{"compound": "the gas-phase reaction AsMe2(NEt2) → AsMe2 + NEt2", "method": "r²SCAN-D4//PBE0-D3(BJ)", "remark": "not checked against measurements", "bond dissociation enthalpy at 298 K [kJ/mol]": 205.4}
{"compound": "gas-phase reaction V(NMe2)4 → V(NMe2)3 + NMe2", "method": "ωB97M-V//PBE0-D3(BJ)", "remark": "not checked against measurements", "bond dissociation enthalpy at 298 K [kJ/mol]": 282.6, "reaction Gibbs free energy at 298 K and 1 bar [kJ/mol]": 218, "reaction Gibbs free energy at 500 K and 1 bar [kJ/mol]": 175, "reaction Gibbs free energy at 700 K and 1 bar [kJ/mol]": 133}
{"compound": "the gas-phase reaction BMe(OMe)2 → BMe(OMe) + OMe", "method": "PBE0-D3(BJ)", "remark": "not checked against measurements", "bond dissociation enthalpy at 298 K [kJ/mol]": 533.4, "entropy of reaction at 298 K and 1 bar [J/(mol K)]": 180}
{"compound": "gas-phase reaction Sb(iBu)3 → Sb(iBu)2 + iBu", "method": "r²SCAN-D4//PBE0-D3(BJ)", "bond dissociation enthalpy at 298 K [kJ/mol]": 214.4}
{"compound": "gas-phase reaction RhCp(CO)(PMe3) → RhCp(CO) + PMe3", "method": "CCSD(T)//PBE0-D3(BJ)", "remark": "not checked against measurements; a ground state's spin is unsure", "bond dissociation enthalpy at 298 K [kJ/mol]": 260.1}
{"compound": "the gas-phase reaction Ti(iBu)4 → Ti(iBu)3 + iBu", "method": "ωB97M-V//PBE0-D3(BJ)", "bond dissociation enthalpy at 298 K [kJ/mol]": 248.5, "reaction Gibbs free energy at 298 K and 1 bar [kJ/mol]": 186, "reaction Gibbs free energy at 500 K and 1 bar [kJ/mol]": 141, "reaction Gibbs free energy at 700 K and 1 bar [kJ/mol]": 96}
{"compound": "gas-phase reaction ZnMeEt → ZnMe + Et", "method": "ωB97M(2)//PBE0-D3(BJ)", "remark": "the same calculation in ωB97M-V missed its lab check", "bond dissociation enthalpy at 298 K [kJ/mol]": 288.8}
{"compound": "gas-phase reaction TaCl4(iPr-amd) → TaCl4 + iPr-amd", "system": "iPr-amd: N,N'-diisopropylacetamidinato", "method": "r²SCAN-D4//PBE0-D3(BJ)", "remark": "not checked against measurements", "bond dissociation enthalpy at 298 K [kJ/mol]": 370.9}
{"compound": "gas-phase reaction SeMe → Se + Me", "method": "ωB97M(2)//PBE0-D3(BJ)", "bond dissociation enthalpy at 298 K [kJ/mol]": 267.8}
{"compound": "gas-phase reaction LaPhCl2 → LaCl2 + Ph", "method": "PBE0-D3(BJ)", "remark": "not checked against measurements", "bond dissociation enthalpy at 298 K [kJ/mol]": 321.0, "entropy of reaction at 298 K and 1 bar [J/(mol K)]": 164}
{"compound": "gas-phase reaction Cr(acac)3 → Cr(acac)2 + acac", "system": "acac: acetylacetonato", "method": "ωB97M(2)//PBE0-D3(BJ)", "remark": "not checked against measurements", "bond dissociation enthalpy at 298 K [kJ/mol]": 333.1}
{"compound": "gas-phase reaction Sc(EtCp)3 → Sc(EtCp)2 + EtCp", "method": "ωB97M(2)//PBE0-D3(BJ)", "remark": "not checked against measurements", "bond dissociation enthalpy at 298 K [kJ/mol]": 313.2}
{"compound": "gas-phase reaction Cr(C2Me2)(CO)5 → Cr(CO)5 + butyne", "system": "C2Me2: 2-butyne, butyne: 2-butyne", "method": "PBE0-D3(BJ)", "remark": "this method missed its lab check", "bond dissociation enthalpy at 298 K [kJ/mol]": 103.3, "entropy of reaction at 298 K and 1 bar [J/(mol K)]": 167}
{"compound": "the gas-phase reaction Mn(iPrCp)2 → Mn(iPrCp) + iPrCp", "method": "PBE0-D3(BJ)", "remark": "not checked against measurements; the functionals disagree widely; a ground state's spin is unsure", "bond dissociation enthalpy at 298 K [kJ/mol]": 254.2, "entropy of reaction at 298 K and 1 bar [J/(mol K)]": 253}
{"compound": "gas-phase reaction GeCl3(Me-amd) → GeCl3 + Me-amd", "system": "Me-amd: N,N'-dimethylacetamidinato", "method": "PBE0-D3(BJ)", "remark": "not checked against measurements", "bond dissociation enthalpy at 298 K [kJ/mol]": 310.2, "entropy of reaction at 298 K and 1 bar [J/(mol K)]": 195}
{"compound": "gas-phase reaction BCl3(NH3) → BCl3 + NH3", "method": "r²SCAN-D4//PBE0-D3(BJ)", "remark": "this method missed its lab check", "bond dissociation enthalpy at 298 K [kJ/mol]": 97.6}
{"compound": "gas-phase reaction Ge(C5Me5)2 → Ge(C5Me5) + C5Me5", "method": "r²SCAN-D4//PBE0-D3(BJ)", "remark": "not checked against measurements", "bond dissociation enthalpy at 298 K [kJ/mol]": 220.6}
{"compound": "gas-phase reaction In(allyl) → In + allyl", "method": "ωB97M-V//PBE0-D3(BJ)", "remark": "not checked against measurements; spin-orbit coupling is treated only roughly", "bond dissociation enthalpy at 298 K [kJ/mol]": 181.3, "reaction Gibbs free energy at 298 K and 1 bar [kJ/mol]": 147, "reaction Gibbs free energy at 500 K and 1 bar [kJ/mol]": 123, "reaction Gibbs free energy at 700 K and 1 bar [kJ/mol]": 100}
{"compound": "gas-phase reaction SnEt3 → SnEt2 + Et", "method": "r²SCAN-D4//PBE0-D3(BJ)", "bond dissociation enthalpy at 298 K [kJ/mol]": 145.9}
{"compound": "gas-phase reaction Ga(iPr-amd) → Ga + iPr-amd", "system": "iPr-amd: N,N'-diisopropylacetamidinato", "method": "CCSD(T)//PBE0-D3(BJ)", "remark": "not checked against measurements", "bond dissociation enthalpy at 298 K [kJ/mol]": 358.6}
{"compound": "gas-phase reaction LaCp2(NiPr2) → LaCp2 + NiPr2", "method": "r²SCAN-D4//PBE0-D3(BJ)", "remark": "not checked against measurements", "bond dissociation enthalpy at 298 K [kJ/mol]": 325.8}
{"compound": "the gas-phase reaction ZrI3 → ZrI2 + I", "method": "CCSD(T)//PBE0-D3(BJ)", "remark": "not checked against measurements; a ground state's spin is unsure", "bond dissociation enthalpy at 298 K [kJ/mol]": 363.6}
{"compound": "gas-phase reaction ZnCl(OCH2CF3) → ZnCl + OCH2CF3", "method": "CCSD(T)//PBE0-D3(BJ)", "remark": "not checked against measurements", "bond dissociation enthalpy at 298 K [kJ/mol]": 385.7}
{"compound": "gas-phase reaction GeCl3(OH) → GeCl3 + OH", "method": "ωB97M-V//PBE0-D3(BJ)", "remark": "not checked against measurements", "bond dissociation enthalpy at 298 K [kJ/mol]": 402.5, "reaction Gibbs free energy at 298 K and 1 bar [kJ/mol]": 358, "reaction Gibbs free energy at 500 K and 1 bar [kJ/mol]": 328, "reaction Gibbs free energy at 700 K and 1 bar [kJ/mol]": 297}
{"compound": "the gas-phase reaction SiH3Et → SiH3 + Et", "method": "ωB97M-V//PBE0-D3(BJ) in PySCF", "bond dissociation enthalpy at 298 K [kJ/mol]": 357.8}
{"compound": "gas-phase reaction ScCp2Et → ScCp2 + Et", "method": "ωB97M(2)//PBE0-D3(BJ)", "remark": "not checked against measurements", "bond dissociation enthalpy at 298 K [kJ/mol]": 258.8}
{"compound": "gas-phase reaction GeH3(NiPr2) → GeH3 + NiPr2", "method": "ωB97M(2)//PBE0-D3(BJ)", "remark": "not checked against measurements", "bond dissociation enthalpy at 298 K [kJ/mol]": 293.5}
{"compound": "the gas-phase reaction MoI5 → MoI4 + I", "method": "ωB97M-V//PBE0-D3(BJ)", "remark": "unsure, as CCSD(T) disagrees", "bond dissociation enthalpy at 298 K [kJ/mol]": 31.0, "reaction Gibbs free energy at 298 K and 1 bar [kJ/mol]": -7, "reaction Gibbs free energy at 500 K and 1 bar [kJ/mol]": -34, "reaction Gibbs free energy at 700 K and 1 bar [kJ/mol]": -60}
{"compound": "the gas-phase reaction ZnCl(OSiMe3) → ZnCl + OSiMe3", "method": "ωB97M-V//PBE0-D3(BJ)", "remark": "not checked against measurements; unsure, as CCSD(T) disagrees", "bond dissociation enthalpy at 298 K [kJ/mol]": 420.6, "reaction Gibbs free energy at 298 K and 1 bar [kJ/mol]": 373, "reaction Gibbs free energy at 500 K and 1 bar [kJ/mol]": 339, "reaction Gibbs free energy at 700 K and 1 bar [kJ/mol]": 305}
{"compound": "gas-phase reaction TiCl4(NCMe) → TiCl4 + MeCN", "system": "NCMe: acetonitrile", "method": "CCSD(T)//PBE0-D3(BJ)", "remark": "not checked against measurements", "bond dissociation enthalpy at 298 K [kJ/mol]": 34.1}
{"compound": "gas-phase reaction MoCl(OiPr)4 → MoCl(OiPr)3 + OiPr", "method": "ωB97M(2)//PBE0-D3(BJ)", "remark": "not checked against measurements", "bond dissociation enthalpy at 298 K [kJ/mol]": 299.1}
{"compound": "gas-phase reaction TiCl(OMe)3 → TiCl(OMe)2 + OMe", "method": "ωB97M(2)//PBE0-D3(BJ)", "remark": "not checked against measurements", "bond dissociation enthalpy at 298 K [kJ/mol]": 394.4}